Formula & Case & Theory & Remark & Mixing energy relative to isostructural InGaSeTe and InAlSeTe sheets [meV/atom] \\
\hline
In$_{3}$AlGa$_{2}$Se$_{3}$Te$_{3}$ & two-dimensional crystal & PET-OMat-S (machine-learned potential) & doubtful: the cell and its end members may not have kept one structure & -4.538 \\
In$_{3}$Al$_{2}$GaSe$_{3}$Te$_{3}$ & two-dimensional crystal & PET-OMat-S (machine-learned potential) & doubtful: the cell and its end members may not have kept one structure & -5.779 \\